Calculated properties

1. TlPt2S3 (space group P-3m1), T = 300 K: r2SCAN median free path (heat carriers) 18 nm, median speed (heat carriers) 1.5 km/s, median lifetime (heat carriers) 13 ps
2. τ-boride V2Co21B6: r2SCAN mean on site force constant (V) 144 N/m, mean on site force constant (Co) 202 N/m, mean on site force constant (B) 184 N/m
3. Nb4GaSnC2 (space group P-6m2): r2SCAN plasma energy 4.8 eV, root mean square Fermi speed 0.54 ×10⁶ m/s, coupling weighted logarithmic mean phonon energy 23 meV, coupling weighted root mean square phonon energy 34 meV, lambda times mean square phonon energy 710 meV², phonon energy below which half of lambda lies 22 meV
4. RbTa(PO4)2 (space group C2/m): r2SCAN energy above hull 0.0 meV/atom, cohesive energy 5.86 eV/atom, density 3.98 g/cm³, formation energy with spin-orbit coupling -2.675 eV/atom